{"compound": "Ba2Sb4Sn2Sr", "space_group": "C2/m", "system": "(010) facet, film thickness 5.3 Å", "method": "DFT (LDA)", "ionization potential [eV]": 3.21}
{"compound": "Ag5Br2F3", "space_group": "C2/m", "method": "DFT-PBEsol", "lowest q = 0 optical phonon frequency ν_opt (minus sign if imaginary) [cm^-1]": 28.13}
{"compound": "Mo4Si5Ti2", "space_group": "C2/c", "system": "As at the Si position (next to 6 Mo, 3 Si and 1 Ti), 1/20 substitution", "method": "DFT-HSE06", "ΔE_sub [eV]": 0.85}
{"compound": "O6SbScSr2", "space_group": "I4/m", "system": "neutral Sr-site vacancy, simulation box of 30 atoms", "method": "DFT-r2SCAN", "total spin moment per cell [μB]": 2, "largest atomic spin magnetic moment [μB]": 0.179}
{"compound": "PtCu6", "space_group": "R-3", "method": "DFT-PBEsol", "remark": "without LO-TO splitting", "highest optical phonon frequency at Γ [cm^-1]": 234}
{"compound": "GeNb3Ru3Si2", "space_group": "P-62m", "method": "PET-MAD-S 1.6 (machine-learned potential)", "enthalpy of formation [eV/atom]": -0.60}
{"compound": "Al2Ru3Ti", "system": "slab model of the (010) surface, approx. thickness: 13 Å, orientation: {110} (parent cubic basis), substitution: Ge for outermost Al", "method": "DFT-r2SCAN", "density of states within about 0.2 eV of the Fermi energy [states/eV per atom]": 0.468}
{"compound": "Sn2Ge3Se4Te", "space_group": "Cm", "method": "DFT-PBEsol", "remark": "without LO-TO splitting", "highest optical phonon frequency at Γ [cm^-1]": 177}